Simulation summary

Task: estimate the PET-OMAD-S (machine-learned potential) result for the yttrium scandium gallium nitride YSc$_2$Ga$_2$N$_5$ (space group R$\bar{3}$m, rhombohedral).
Answer: G$_{VRH}$ 77.70 GPa, Young's modulus (Voigt–Reuss–Hill average) 205.4 GPa, C$_{11}$ 357.2 GPa, C$_{12}$ 137.3 GPa, C$_{13}$ 93.51 GPa and C$_{33}$ 364.3 GPa

Q: What does SevenNet-l3i5 (machine-learned potential) give for the lanthanum palladium aluminum germanide LaPdAl$_4$Ge$_2$ (space group R$\bar{3}$m, rhombohedral)?
A: The G$_{VRH}$ is 24.47 GPa, the Young's modulus (Voigt–Reuss–Hill average) is 67.24 GPa, the C$_{11}$ is 128.9 GPa, the C$_{12}$ is 73.40 GPa, the C$_{13}$ is 68.07 GPa and the C$_{33}$ is 123.3 GPa.

Q: What does PBEsol give for AlInBeTeSe$_3$ (space group P1, triclinic)?
A: The G$_{VRH}$ is 23.32 GPa, the Young's modulus (Voigt–Reuss–Hill average) is 59.00 GPa, the maximum zone-centre phonon frequency ω$_{max}$ of the modelled cell is 478.9 1/cm, the enthalpy of mixing ΔH$_{mix}$ from the I$\bar{4}$ end members BeInAlSe$_4$ and BeInAlTe$_4$ is 10.20 meV per atom, the Poisson's ratio (Voigt–Reuss–Hill average) is 0.265 and the isotropic aggregate V$_P$ is 3.880 km/s.

Q: What does MACE-MPA-0 (machine-learned potential) give for Ti4RhCu (space group Cmmm)?
A: The G$_{VRH}$ is 65.99 GPa, the Young's modulus (Voigt–Reuss–Hill average) is 174.8 GPa, the Poisson's ratio (Voigt–Reuss–Hill average) is 0.324, the isotropic aggregate V$_P$ is 6.260 km/s, the transverse elastic wave velocity in the polycrystal is 3.193 km/s and the Debye temperature derived from elastic moduli is 429.0 K.

Task: estimate the PBEsol result for ZnAgAsO$_4$ (space group I$\bar{4}$, tetragonal).
Answer: G$_{VRH}$ 15.75 GPa, Young's modulus (Voigt–Reuss–Hill average) 42.56 GPa, C$_{11}$ 80.00 GPa, C$_{12}$ 60.41 GPa and C$_{13}$ 39.36 GPa

Task: estimate the PET-MAD-S 1.6 (machine-learned potential) result for the V-Au-Cu compound V$_2$AuCu (space group P4mm, tetragonal).
Answer: G$_{VRH}$ 63.29 GPa, Young's modulus (Voigt–Reuss–Hill average) 169.0 GPa, C$_{11}$ 216.9 GPa, C$_{12}$ 164.7 GPa, C$_{13}$ 130.4 GPa and C$_{33}$ 254.5 GPa

Q: What does PET-OMAD-S (machine-learned potential) give for SnSi$_3$CGe$_3$ (space group Amm2, orthorhombic)?
A: The G$_{VRH}$ is 30.00 GPa, the Young's modulus (Voigt–Reuss–Hill average) is 79.69 GPa, the Poisson's ratio (Voigt–Reuss–Hill average) is 0.328, the isotropic aggregate V$_P$ is 4.909 km/s, the transverse elastic wave velocity in the polycrystal is 2.483 km/s and the Debye temperature derived from elastic moduli is 313.5 K.

Q: What does PET-OMat-S (machine-learned potential) give for the cadmium zinc selenide Cd$_4$Zn$_3$Se$_7$ (space group R3m, rhombohedral)?
A: The G$_{VRH}$ is 19.16 GPa, the Young's modulus (Voigt–Reuss–Hill average) is 50.72 GPa, the C$_{11}$ is 75.78 GPa, the C$_{12}$ is 33.65 GPa, the C$_{13}$ is 30.97 GPa and the C$_{33}$ is 89.61 GPa.

Task: estimate the SevenNet-l3i5 (machine-learned potential) result for the yttrium iridium boride Y$_2$Ir$_6$B (space group Fm$\bar{3}$m, cubic).
Answer: G$_{VRH}$ 49.84 GPa, Young's modulus (Voigt–Reuss–Hill average) 137.7 GPa, C$_{11}$ 265.2 GPa, C$_{12}$ 158.8 GPa, C$_{44}$ 47.73 GPa and Poisson's ratio (Voigt–Reuss–Hill average) 0.382

Task: estimate the SevenNet-l3i5 (machine-learned potential) result for Zn2Y6Ga3Si (space group I4mm).
Answer: G$_{VRH}$ 17.72 GPa, Young's modulus (Voigt–Reuss–Hill average) 48.73 GPa, C$_{11}$ 95.24 GPa, C$_{12}$ 39.96 GPa, C$_{13}$ 58.85 GPa and C$_{33}$ 79.12 GPa

Q: What does LDA give for the lead silicide Pb$_3$Si$_5$ (space group Cm, monoclinic)?
A: The G$_{VRH}$ is 39.47 GPa, the Young's modulus (Voigt–Reuss–Hill average) is 97.94 GPa, the maximum zone-centre phonon frequency ω$_{max}$ of the modelled cell is 483.0 1/cm, the Poisson's ratio (Voigt–Reuss–Hill average) is 0.241, the isotropic aggregate V$_P$ is 4.290 km/s and the transverse elastic wave velocity in the polycrystal is 2.507 km/s.

Q: What does PET-OMat-S (machine-learned potential) give for Al$_2$CS (space group I$\bar{4}$2d, tetragonal)?
A: The G$_{VRH}$ is 68.08 GPa, the Young's modulus (Voigt–Reuss–Hill average) is 169.6 GPa, the C$_{11}$ is 173.7 GPa, the C$_{12}$ is 75.74 GPa, the C$_{13}$ is 83.75 GPa and the C$_{33}$ is 167.5 GPa.

Q: What does PET-OMat-S (machine-learned potential) give for NbRh2 (space group Cmmm)?
A: The G$_{VRH}$ is 107.6 GPa, the Young's modulus (Voigt–Reuss–Hill average) is 279.5 GPa, the Poisson's ratio (Voigt–Reuss–Hill average) is 0.299, the isotropic aggregate V$_P$ is 5.888 km/s, the transverse elastic wave velocity in the polycrystal is 3.155 km/s and the Debye temperature derived from elastic moduli is 422.6 K.

Task: estimate the PBEsol result for MgGeN2 (space group R3m).
Answer: G$_{VRH}$ 69.67 GPa, Young's modulus (Voigt–Reuss–Hill average) 178.9 GPa, C$_{11}$ 260.4 GPa, C$_{12}$ 93.26 GPa and C$_{13}$ 59.00 GPa

Q: What does MACE-MPA-0+D3(BJ) (machine-learned potential) give for HgTeSeS (space group C2/m, monoclinic) (remark: doubtful: it relaxed to a cell whose proportions differ from the given one's by over 8%)?
A: The G$_{VRH}$ is 13.13 GPa, the Young's modulus (Voigt–Reuss–Hill average) is 35.18 GPa, the maximum zone-centre phonon frequency ω$_{max}$ of the modelled cell is 295.8 1/cm and the Poisson's ratio (Voigt–Reuss–Hill average) is 0.340.

Q: What does MACE-MPA-0 (machine-learned potential) give for the potassium beryllium oxide K$_2$BeO$_2$ (space group I4/mmm, tetragonal)?
A: The G$_{VRH}$ is 11.59 GPa, the Young's modulus (Voigt–Reuss–Hill average) is 30.96 GPa, the C$_{11}$ is 50.05 GPa, the C$_{12}$ is 20.32 GPa, the C$_{13}$ is 18.29 GPa and the C$_{33}$ is 71.09 GPa.

Task: estimate the SevenNet-l3i5 (machine-learned potential) result for the Mg-Lu-Y compound MgLu$_3$Y$_2$ (space group P4/mmm, tetragonal).
Answer: G$_{VRH}$ 15.52 GPa, Young's modulus (Voigt–Reuss–Hill average) 41.92 GPa, C$_{11}$ 62.15 GPa, C$_{12}$ 34.25 GPa, C$_{13}$ 41.97 GPa and C$_{33}$ 60.87 GPa

Task: estimate the PBEsol result for the calcium magnesium palladium oxide CaMgPd$_2$O$_6$ (space group Amm2, orthorhombic).
Answer: G$_{VRH}$ 36.89 GPa, Young's modulus (Voigt–Reuss–Hill average) 102.3 GPa, Poisson's ratio (Voigt–Reuss–Hill average) 0.387, isotropic aggregate V$_P$ 5.816 km/s and transverse elastic wave velocity in the polycrystal 2.499 km/s

Q: What does SevenNet-l3i5 (machine-learned potential) give for La$_2$SeSCl$_2$ (space group Pmn2$_1$, orthorhombic)?
A: The G$_{VRH}$ is 21.78 GPa, the Young's modulus (Voigt–Reuss–Hill average) is 58.01 GPa, the maximum zone-centre phonon frequency ω$_{max}$ of the modelled cell is 230.4 1/cm, the enthalpy of mixing ΔH$_{mix}$ from the Pnma end members LaSeCl and LaSCl is 4.993 meV per atom, the Poisson's ratio (Voigt–Reuss–Hill average) is 0.331 and the isotropic aggregate V$_P$ is 4.107 km/s.

Task: estimate the MACE-MPA-0 (machine-learned potential) result for Cu2NiCo (space group P4/mmm).
Answer: G$_{VRH}$ 69.07 GPa, Young's modulus (Voigt–Reuss–Hill average) 180.8 GPa, C$_{11}$ 209.1 GPa, C$_{12}$ 143.8 GPa, C$_{13}$ 129.2 GPa and C$_{33}$ 198.1 GPa

Q: What does PBEsol give for the rubidium strontium osmium oxide Rb$_2$SrOsO$_6$ (space group Fm$\bar{3}$m, cubic)?
A: The G$_{VRH}$ is 40.14 GPa, the Young's modulus (Voigt–Reuss–Hill average) is 103.0 GPa, the C$_{11}$ is 171.3 GPa, the C$_{12}$ is 33.25 GPa and the C$_{44}$ is 27.48 GPa.

Q: What does r2SCAN give for cubic InN?
A: The G$_{VRH}$ is 55.40 GPa, the Young's modulus (Voigt–Reuss–Hill average) is 146.8 GPa, the C$_{11}$ is 178.3 GPa, the C$_{12}$ is 119.9 GPa, the C$_{44}$ is 84.86 GPa and the Poisson's ratio (Voigt–Reuss–Hill average) is 0.325.

Task: estimate the MACE-MPA-0 (machine-learned potential) result for the Cs-Rb-Au-Bi compound Cs$_3$RbAu$_2$Bi$_2$ (space group Pm, monoclinic) (remark: doubtful: it relaxed to a cell whose proportions differ from the given one's by over 8%).
Answer: G$_{VRH}$ 4.49 GPa, Young's modulus (Voigt–Reuss–Hill average) 12.03 GPa, Poisson's ratio (Voigt–Reuss–Hill average) 0.340, isotropic aggregate V$_P$ 1.749 km/s, transverse elastic wave velocity in the polycrystal 0.862 km/s and Debye temperature derived from elastic moduli 81.31 K

Task: estimate the PBEsol result for Mg$_2$SeTe (space group P4/mmm, tetragonal).
Answer: G$_{VRH}$ 37.42 GPa, Young's modulus (Voigt–Reuss–Hill average) 91.87 GPa, C$_{11}$ 106.0 GPa, C$_{12}$ 33.72 GPa and C$_{13}$ 28.27 GPa

Task: estimate the PBEsol result for the calcium titanium oxide Ca$_2$TiO$_4$ (space group I4/mmm, tetragonal).
Answer: G$_{VRH}$ 87.12 GPa, Young's modulus (Voigt–Reuss–Hill average) 219.5 GPa, C$_{11}$ 292.5 GPa, C$_{12}$ 63.66 GPa and C$_{13}$ 93.69 GPa

Task: estimate the MACE-MPA-0 (machine-learned potential) result for Ge$_3$Te (space group P4/mmm, tetragonal).
Answer: G$_{VRH}$ 28.91 GPa, Young's modulus (Voigt–Reuss–Hill average) 73.69 GPa, C$_{11}$ 92.65 GPa, C$_{12}$ 65.59 GPa, C$_{13}$ 3.38 GPa and C$_{33}$ 160.4 GPa

Task: estimate the PET-MAD-S 1.6+D3(BJ) (machine-learned potential) result for Cd$_2$Be$_2$Se$_3$S (space group Cm, monoclinic).
Answer: G$_{VRH}$ 29.93 GPa, Young's modulus (Voigt–Reuss–Hill average) 77.91 GPa, Poisson's ratio (Voigt–Reuss–Hill average) 0.302, isotropic aggregate V$_P$ 4.569 km/s, transverse elastic wave velocity in the polycrystal 2.435 km/s and Debye temperature derived from elastic moduli 293.3 K

Task: estimate the PBEsol result for the indium titanium oxide In$_2$Ti$_2$O$_7$ (space group C2/m, monoclinic).
Answer: G$_{VRH}$ 43.07 GPa, Young's modulus (Voigt–Reuss–Hill average) 116.8 GPa, Poisson's ratio (Voigt–Reuss–Hill average) 0.356, isotropic aggregate V$_P$ 6.312 km/s, transverse elastic wave velocity in the polycrystal 2.985 km/s and Debye temperature derived from elastic moduli 418.3 K

Q: What does PET-OMAD-S (machine-learned potential) give for GaB$_3$N$_4$ (space group P$\bar{4}$3m, cubic)?
A: The G$_{VRH}$ is 227.8 GPa, the Young's modulus (Voigt–Reuss–Hill average) is 548.0 GPa, the maximum zone-centre phonon frequency ω$_{max}$ of the modelled cell is 1028 1/cm, the enthalpy of mixing ΔH$_{mix}$ from the F$\bar{4}$3m end members GaN and BN is 326.3 meV per atom, the Poisson's ratio (Voigt–Reuss–Hill average) is 0.203 and the empirical Vickers hardness estimate is 34.39 GPa.

Task: estimate the EAM (force field) result for the Ni-Al compound NiAl$_7$ (space group Fm$\bar{3}$m, cubic).
Answer: G$_{VRH}$ 37.07 GPa, Young's modulus (Voigt–Reuss–Hill average) 97.88 GPa, C$_{11}$ 127.9 GPa, C$_{12}$ 72.08 GPa, C$_{44}$ 44.81 GPa and Poisson's ratio (Voigt–Reuss–Hill average) 0.320

Q: What does PET-MAD-S 1.6 (machine-learned potential) give for the indium gallium fluoride InGaF$_6$ (space group R$\bar{3}$, rhombohedral)?
A: The G$_{VRH}$ is 33.71 GPa, the Young's modulus (Voigt–Reuss–Hill average) is 75.68 GPa, the C$_{11}$ is 68.97 GPa, the C$_{12}$ is -11.12 GPa, the C$_{13}$ is 31.13 GPa and the C$_{33}$ is 101.5 GPa.

Q: What does PET-OMat-S (machine-learned potential) give for the hafnium niobium germanide HfNbGe$_2$ (space group Imm2, orthorhombic)?
A: The G$_{VRH}$ is 36.10 GPa, the Young's modulus (Voigt–Reuss–Hill average) is 98.49 GPa, the Poisson's ratio (Voigt–Reuss–Hill average) is 0.364, the isotropic aggregate V$_P$ is 4.374 km/s, the transverse elastic wave velocity in the polycrystal is 2.021 km/s and the Debye temperature derived from elastic moduli is 251.5 K.